interstitial O near the a-SiO₂/a-InGaZnO₄ interface (in a-InGaZnO₄ 4.7 Å from interface 1, nearest neighbours 1 Ga + 1 In + 1 O when q = +2, 2 Ga + 2 In when q = -2) was studied in HSE06 (remark: one site in one model; a metastable level; its depth differs with its charge; this method missed its lab check), where its (+2/+1) charge transition level above the VBM of amorphous InGaZnO₄ equals 1.17 eV, its E_c − E(+2/+1), amorphous InGaZnO₄ equals 1.46 eV, its (+2/+1) charge transition level above the VBM of amorphous SiO₂ equals 1.52 eV and its E_c − E(+2/+1), amorphous SiO₂ equals 5.95 eV.